First-principles data

We ran DFT (r2SCAN) on Mn₅AgGe₄ [R3̄, #148] (remark: the magnetic order is undecided) and found that its net magnetization is 1.55 μ_B/atom.
We ran DFT-PBEsol on Be₁₉B₂C₉ [P6₃mc, #186] and found that its net magnetization is 0.00 μ_B/atom.